Simulation summary

interstitial boron near the interface between Si$_4$O$_5$N$_2$ and Si(001), 0.5 Å into the amorphous Si4O5N2 from interface 2, bonded to 1 O + 2 Si at charge +1, bonded to 1 N + 1 O + 1 Si at charge -1 by HSE06 (remark: one site in one model; includes a wider rearrangement of the stack; its depth differs with its charge; this method missed its lab check) => Hubbard U of the defect level, U_eff, with q = 0 as the middle charge state -0.31 eV
β-Si3N4(0001) with 6.0 NH2 and 6.0 NH per nm², band of the twist of NH2 bonded to Hf and Si (one mode per cell) at the reacting site after the step N-H* + Hf(NMe2)4 → N-Hf(NMe2)3* + HNMe2, 1.5 nm² cell by rev-vdW-DF2 (remark: not checked against measurements; the product may have lower forms) => out-of-plane IR intensity per cell 1.0 km/mol
the reaction SiH3Cl* → SiH2Cl* + H* on Si-terminated C54-TiSi2(111) precovered with 1.7 C6H6 per nm², 1.82 nm² cell by RPBE//rev-vdW-DF2 (remark: not checked against measurements; a pose with a barely broken bond is lower; an adsorbed state may be short-lived) => surface reaction energy ΔE, each adsorbate in its own cell -0.53 eV
a-Ga-Zn-O (cation ratio Ga:Zn = 1:1), Zn atom (neighbours O at 1.93, 1.93 and 2.06 Å; H at 1.74 Å; nearest metal Zn at 2.76 Å; 1.74 Å from the defect) at interstitial H (charge -1; as H on metal; nearest metals Zn at 1.7 Å, Zn at 1.8 Å, Zn at 2.3 Å, Zn at 2.4 Å and Zn at 2.7 Å) by r2SCAN (remark: such values missed their lab check; a learned potential made the glass; usually not the lowest form at this charge; includes a lasting rearrangement of the glass) => electric quadrupole interaction constant C_Q(⁶⁷Zn) -25.4 MHz, electric field gradient asymmetry parameter 0.42
bare GaAs(110), C atom (bonded to 3 H and C; one of 3 alike) of intact adsorbed GaEt3, coverage 0.74 per nm² by r2SCAN ΔSCF on r2SCAN+rVV10 geometries (remark: its lab check passed, but had no case like this; at best metastable, as a reacted form is lower) => C 1s binding energy (referenced to the vacuum level of the adsorbate-free surface, calibrated to one measured line) 289.12 eV
reaction Zr(N(CH3)2)3(Cp)* → Zr(N(CH3)2)3* + (Cp)* on Si-terminated ZrSi2(021) (axes c < a < b) by RPBE//rev-vdW-DF2 (remark: the path may rise further; only an estimate, as no saddle converged; the reactant is unbound in this method, so this means little) => activation energy (E$_a$) relative to the adsorbed reactant state 0.97 eV
(2×1)-reconstructed Si$_{0.5}$Ge$_{0.5}$(100) with each dimer atom capped by a single H, surface Si atom (bonded to 3 Ge, and to Al of the adsorbate; level with the adsorbate-free surface's top heavy atom) beside the adsorbed product of the step Si-H* + AlMe3 → Si-AlMe2* + CH4, surface coverage 0.82 nm⁻² by HSE06 ΔSCF on r2SCAN+rVV10 geometries (remark: its lab check passed, but had no case like this; one random arrangement of the alloy; the product may have lower forms) => Si 2p3/2 binding energy (referenced to the vacuum level of the adsorbate-free surface, calibrated to one measured line) 103.75 eV, Si 2p3/2 relative binding energy (substrate line set to zero) -0.26 eV
the reaction Co(CH3N(CH2)CH2CH2N(CH3)CH3)* → Co* + CH3N(CH2)CH2CH2N(CH3)CH3* on Al/Co-terminated CoAl(110) precovered with 4.4 AlCl per nm², 0.91 nm² cell by rev-vdW-DF2 (remark: this method puts whole depositions too far uphill) => surface reaction energy ΔE, each adsorbate in its own cell 0.26 eV
HF/H$_3$O⁺ attack on the Si-N bond of SiF$_2$-NH in the cyclic Si3N4 model cluster SiF$_2$NH(SiH$_2$NH) in aqueous solution, 1 M pre-complexed etchant, +3 explicit H2O, associative route by PBE0-D3(BJ)/SMD//B3LYP-D4 (remark: this method missed its lab check; the change with temperature is unreliable; rough, as its top isn't a saddle; ωB97M-V's Si-N barriers are far below those from measured etch rates) => per-bond log10 TST rate (rate in s⁻¹) for 1 M preassociated etchant at T = 80 °C 7.2
α-cristobalite SiO2(101) with 4.9 single silanols per nm², reaction O-Fe(C5H5)* + NH3 → O-Fe(NH2)* + CpH (co-reactant's ligand exchange; following O-H* + FeCp2 → O-Fe(C5H5)* + CpH; the grafted Fe is bonded to one O and one OH of the surface), 1.63 nm² cell by r2SCAN+rVV10 => ZPE correction to the activation barrier, relative to the adsorbed state -0.16 eV, ΔZPE of the transition state relative to the separated reactants -0.05 eV, ZPE(adsorbed state before reaction) − ZPE(separated reactants) 0.11 eV, zero-point vibrational contribution to the energy of reaction, from isolated reactants to isolated products 0.01 eV
Al(100) surface carrying 0.8 adsorbed iodine atoms per nm², with no termination before adsorption, reaction HI(g) → I(surface) + 1/2 H2(g), 1.27 nm² slab cell by rev-vdW-DF2//r2SCAN+rVV10 (remark: r2SCAN+rVV10 missed its lab check) => cumulative average reaction energy up to this coverage, starting from zero -1.34 eV
4H-SiC, V$_{Si}$–Ge$_{Si}$, both defect sites at hexagonal (h) Si positions, net magnetization 3 μB in charge state -1 and 2 μB in charge state -2, with charge state -2 in a metastable structure by HISS (remark: the spin is unsure; the pair isn't bound at some charges) => mass-weighted lattice relaxation ΔQ between the -1 and -2 charge states 0.89 amu^½ Å, largest atom displacement on changing charge state, -1/-2 0.07 angstrom